Calculated properties

When gaseous RuCp(allyl)(CO) (name: (allyl)(carbonyl)(cyclopentadienyl)ruthenium) is calculated with ωB97M-V//ωB97X-D3(BJ), the E(cation, optimized) − E(cation, neutral geometry) is -0.58 eV. We ran ωB97M-V//ωB97X-D3(BJ) on gaseous AlBr3(NCMe) (name: (acetonitrile)tribromoaluminium) and found that its E(cation, optimized) − E(cation, neutral geometry) is -0.65 eV and its energy of the optimised anion relative to the vertically formed anion is -1.22 eV. We ran ωB97M-V//ωB97X-D3(BJ) on gaseous IF4 (name: iodine tetrafluoride) and found that its E(cation, optimized) − E(cation, neutral geometry) is -1.88 eV and its energy of the optimised anion relative to the vertically formed anion is -1.28 eV. We ran ωB97M-V//ωB97X-D3(BJ) on gaseous SiMe(NH2)3 (name: triamino(methyl)silane) and found that its E(cation, optimized) − E(cation, neutral geometry) is -0.63 eV. We ran ωB97M-V//ωB97X-D3(BJ) on gaseous Ta(CH2Ph)Cl4 (name: (benzyl)tetrachlorotantalum) and found that its E(cation, optimized) − E(cation, neutral geometry) is -0.66 eV and its energy of the optimised anion relative to the vertically formed anion is -0.25 eV. We ran ωB97M-V//ωB97X-D3(BJ) on gaseous WCl5(PMe3) (name: pentachloro(trimethylphosphine)tungsten) and found that its E(cation, optimized) − E(cation, neutral geometry) is -0.22 eV and its energy of the optimised anion relative to the vertically formed anion is -0.35 eV. We ran ωB97M-V//ωB97X-D3(BJ) on gaseous Cu(CNMe) (name: (methyl isocyanide)copper) and found that its E(cation, optimized) − E(cation, neutral geometry) is -0.04 eV. When gaseous Ba(OH) (name: hydroxobarium) is calculated with ωB97M-V//ωB97X-D3(BJ), the E(cation, optimized) − E(cation, neutral geometry) is -0.04 eV and the energy of the optimised anion relative to the vertically formed anion is -0.02 eV. When gaseous As(OH)2 (name: dihydroxoarsenic) is calculated with ωB97M-V//ωB97X-D3(BJ), the E(cation, optimized) − E(cation, neutral geometry) is -0.37 eV and the energy of the optimised anion relative to the vertically formed anion is -0.57 eV. When gaseous NH (name: imidogen) is calculated with ωB97M-V//ωB97X-D3(BJ) (remark: a ground state's spin is unsure), the E(cation, optimized) − E(cation, neutral geometry) is -0.02 eV. When gaseous As(OMe) (name: methoxoarsenic) is calculated with ωB97M-V//ωB97X-D3(BJ), the E(cation, optimized) − E(cation, neutral geometry) is -0.27 eV and the energy of the optimised anion relative to the vertically formed anion is -0.10 eV. When gaseous SnH2Br (name: bromodihydridotin) is calculated with ωB97M-V//ωB97X-D3(BJ), the E(cation, optimized) − E(cation, neutral geometry) is -0.92 eV and the energy of the optimised anion relative to the vertically formed anion is -0.67 eV. We ran ωB97M-V//ωB97X-D3(BJ) on gaseous SbHMe (name: hydrido(methyl)antimony) and found that its E(cation, optimized) − E(cation, neutral geometry) is -0.03 eV and its energy of the optimised anion relative to the vertically formed anion is -0.03 eV. We ran ωB97M-V//ωB97X-D3(BJ) on gaseous BMe(NH2)2 (name: diamino(methyl)borane) and found that its E(cation, optimized) − E(cation, neutral geometry) is -0.11 eV. We ran ωB97M-V//ωB97X-D3(BJ) on gaseous Ti(SH)4 (name: tetrakis(sulfanyl)titanium) and found that its E(cation, optimized) − E(cation, neutral geometry) is -0.73 eV and its energy of the optimised anion relative to the vertically formed anion is -0.56 eV. When gaseous InMe2I (name: iododimethylindium) is calculated with ωB97M-V//ωB97X-D3(BJ), the E(cation, optimized) − E(cation, neutral geometry) is -0.36 eV. We ran ωB97M-V//ωB97X-D3(BJ) on gaseous ZnMe(OtBu) (name: (tert-butoxo)(methyl)zinc) and found that its E(cation, optimized) − E(cation, neutral geometry) is -0.37 eV. When gaseous SiH3(CH2SiMe3) (name: (trimethylsilylmethyl)silane) is calculated with ωB97M-V//ωB97X-D3(BJ), the E(cation, optimized) − E(cation, neutral geometry) is -0.91 eV. We ran ωB97M-V//ωB97X-D3(BJ) on gaseous AlMe(tBu) (name: (tert-butyl)(methyl)aluminium) and found that its E(cation, optimized) − E(cation, neutral geometry) is -0.78 eV and its energy of the optimised anion relative to the vertically formed anion is -0.27 eV. We ran ωB97M-V//ωB97X-D3(BJ) on gaseous Ir(hfac)(C2H4) (name: (ethylene)(hexafluoroacetylacetonato)iridium) and found that its E(cation, optimized) − E(cation, neutral geometry) is -0.12 eV and its energy of the optimised anion relative to the vertically formed anion is -0.53 eV. When gaseous TaO(OMe)2 (name: dimethoxooxotantalum) is calculated with ωB97M-V//ωB97X-D3(BJ), the E(cation, optimized) − E(cation, neutral geometry) is -0.47 eV and the energy of the optimised anion relative to the vertically formed anion is -0.10 eV. We ran ωB97M-V//ωB97X-D3(BJ) on gaseous InCl2(dmp) (name: dichloro(3-dimethylaminopropyl)indium) and found that its E(cation, optimized) − E(cation, neutral geometry) is -0.93 eV. When gaseous BH3(NH3) (name: amminetrihydridoboron) is calculated with ωB97M-V//ωB97X-D3(BJ), the E(cation, optimized) − E(cation, neutral geometry) is -1.47 eV. We ran ωB97M-V//ωB97X-D3(BJ) on gaseous HfO(OH) (name: hydroxooxohafnium) and found that its E(cation, optimized) − E(cation, neutral geometry) is -0.13 eV and its energy of the optimised anion relative to the vertically formed anion is -0.04 eV.